DFT results

Formula & Space group & System & Functional & Remark & Isotropic hyperfine coupling constant of ¹⁷⁷Hf [MHz] & ¹⁷⁷Hf anisotropic hyperfine parameter b (A∥ = a + 2b) [MHz] \\
\hline
HfZrO$_4$ & Pc & La$_{\mathrm{Zr}}$–W$_{\mathrm{Hf}}$ complex, polar orthorhombic phase, Hf and Zr in alternate (001) planes, charge -2, spin 3/2, about C1 symmetry, nucleus: Hf with 7 O at 2.04 to 2.25 Å, 3.41 Å from the atom with the most spin & PBEsol on HSE06 geometries & hardly checked against measurements for such a metal; the isotropic part lacks core polarization & 4.97 & 0.15 \\
HfO2 & Pca21 & interstitial O next to interstitial O, charge -1, spin 1/2, about C1 symmetry, nucleus: Hf with 9 O at 2.03 to 2.85 Å, 2.08 Å from the atom with the most spin & PBEsol on HSE06 geometries & this charge is never the stable one; the electron may be partly the host's own; the isotropic part lacks core polarization & -19.9 & 0.87 \\